DFT results

At the rev-vdW-DF2//r2SCAN+rVV10 level, the etch step (*Si)3SiH + Br2(g) → (*Si)2SiHBr + *SiBr (Br2 breaking the Si-Si back bond) on Si(111) with one H on each top Si atom (1.15 nm^2 surface supercell) (remark: r2SCAN+rVV10 missed its lab check on barriers; a ligand bridges two atoms, which the equation doesn't show; a lower path may exist; other bonds change too) shows a reverse activation barrier, E_a,rev of 0.32 eV.
According to RPBE//r2SCAN+rVV10, the etch step (*O)3Ti(OH) + HF(g) → (*O)3TiF + H2O(g) (HF replacing OH; Ti in place of the reacting Si atom) on α-cristobalite SiO₂(101) surface with 4.9 single silanols/nm² (supercell cross-section 1.63 nm²) (remark: r2SCAN+rVV10 missed its lab check on barriers; a higher saddle may lie on the way; the saddle covers only a later part of the step; the saddle covers only part of the step) has a backward barrier from the surface-bound products of 0.33 eV.